First-principles data

r²SCAN+rVV10//rev-vdW-DF2 predicts that the reaction N2O* → N2* + O* on Rh(111) precovered with 9.9 O per nm² (1.01 nm² cell) (remark: the same calculation in rev-vdW-DF2 missed its lab check on clean surfaces' barriers; the barrier may be far too high, as the path may not begin at the reactant's lowest pose; the layer rearranges into a higher form than its reference, and a lower one may exist; the search may have missed a lower arrangement of the layer; the slab's lower magnetic state isn't used) has an activation energy (Ea) relative to the adsorbed reactant state of 1.07 eV and a saddle-point energy with respect to the gaseous reactant of 0.76 eV.